{"compound": "L12 TiPt₃", "space_group": "Pm3̄m, #221", "system": "uniaxially strained by +0.5% along [001]", "method": "optB88-vdW", "Fermi velocity averaged over the Fermi surface [10⁵ m/s]": 2.192, "strain-induced change in total energy [meV/atom]": 0.219, "tension-positive uniaxial stress [GPa]": 1.036}
{"compound": "BaLa2Ir", "space_group": "R-3m", "system": "-0.5% biaxial strain in the (0001) plane", "method": "PBEsol", "remark": "doubtful", "Fermi velocity averaged over the Fermi surface [10⁵ m/s]": 2.976}